Formula	Symmetry	Method	Result
LaMgCo2	Amm2	r2SCAN meta-GGA	cell volume per atom 20.1 Å³/atom
K2CaMg5Si8O22(OH)2	C2	r2SCAN meta-GGA	O 2p orbital occupancy per atom 5.3; VBM-referenced center of mass of the occupied O 2p partial DOS -2.87 eV